First-principles data

amorphous Al2O3 surface at a coverage of 7.2 OH per nm², C atom (in a molecule with no bond to the surface; bonded to 3 H and C) of intact adsorbed Pt(MeCp)Me3, θ = 0.90 nm⁻² / HSE06 ΔSCF on r2SCAN+rVV10 geometries (remark: its lab check passed, but had no case like this; one small patch, and a learned potential made the glass; the surface is metastable, as it has a lower form) / C 1s BE (vs. E_vac of the adsorbate-free surface, one-point calibration to experiment): 289.64 eV
clean NiSi(010) slab (Miller indices referred to the Pnma cell with b shortest), C atom (bonded to 3 H and Al) of intact adsorbed AlMe2(OiPr), θ = 0.44 nm⁻² / r2SCAN ΔSCF on r2SCAN+rVV10 geometries (remark: its lab check passed, but had no case like this; the thin slab distorts; the surface is metastable, as it has a lower form; at best metastable, as a reacted form is lower) / binding energy of the C 1s photoemission line (zero at the Fermi level, calibrated using one measured line): 283.43 eV